DFT results

PBEsol run on K₂CrCl₆ (Fm-3m) finished: width W of the frontier d bands = 0.38 eV, strongest hopping in the frontier d bands = 0.045 eV, spread of the frontier d orbitals' levels = 0.00 eV